Simulation summary

Cu3(TeO3)2Br2 (#12)
functional: r2SCAN+rVV10
average vibrational frequency of the copper atoms: 197 cm-1
average vibrational frequency of the tellurium atoms: 176 cm-1
average vibrational frequency of the bromine atoms: 87 cm-1
average vibrational frequency of the oxygen atoms: 448 cm-1

Ca3Ta2O8 (I41/a)
functional: DFT-r2SCAN
average vibrational frequency of the calcium atoms: 225 cm-1
average vibrational frequency of the tantalum atoms: 178 cm-1
average vibrational frequency of the oxygen atoms: 435 cm-1

Cs2FeO4 (cesium ferrate(VI)) (#62)
functional: r2SCAN+U
average vibrational frequency of the cesium atoms: 62 cm-1
average vibrational frequency of the iron atoms: 369 cm-1
average vibrational frequency of the oxygen atoms: 381 cm-1

LiClO4·H2O (#15)
functional: DFT-r2SCAN
average vibrational frequency of the lithium atoms: 302 cm-1
average vibrational frequency of the hydrogen atoms: 1702 cm-1
average vibrational frequency of the chlorine atoms: 657 cm-1
average vibrational frequency of the oxygen atoms: 470 cm-1

Mg30NiFeO32 (P4/mmm)
functional: r2SCAN+U
average vibrational frequency of the magnesium atoms: 351 cm-1
average vibrational frequency of the nickel atoms: 230 cm-1
average vibrational frequency of the iron atoms: 229 cm-1
average vibrational frequency of the oxygen atoms: 447 cm-1

GdY3V4O16 (#21)
functional: DFT-r2SCAN
average vibrational frequency of the gadolinium atoms: 136 cm-1
average vibrational frequency of the yttrium atoms: 181 cm-1
average vibrational frequency of the vanadium atoms: 431 cm-1
average vibrational frequency of the oxygen atoms: 431 cm-1

CuGaCr4Se8 (#216)
functional: DFT-r2SCAN
arithmetic mean of the phonon frequencies: 179 cm-1
Debye temperature from the mean lattice vibrational frequency: 343 K
largest gap in the phonon spectrum: 10 cm-1
zero-point energy: 33.2 meV per atom
specific heat at constant volume at 298 K: 0.335 kJ/(kg K)

Mg2In (#189)
functional: DFT-r2SCAN
average vibrational frequency of the magnesium atoms: 177 cm-1
average vibrational frequency of the indium atoms: 87 cm-1